First-principles data

[r2SCAN meta-GGA] underdense amorphous InGaZnO4 of density 5.53 g/cm³, O atom (bonded to 3 In at 2.09 to 2.16 Å), defect-free quenched configuration #3 (remark: such values missed their lab check; a learned potential made the glass): ¹⁷O NMR quadrupolar coupling parameter C_Q = 3.17 MHz, asymmetry ηQ of the quadrupole coupling tensor = 0.30